Within r2SCAN, YCu₃P₂(112̄0) (P3̄m1) (d_slab = 5.9 Å) is found to have a workfunction of 4.2 eV.
Within PBEsol, B₂CS(110) (I4̄2d) (d_slab = 10.2 Å) is found to have an EA of 4.6 eV.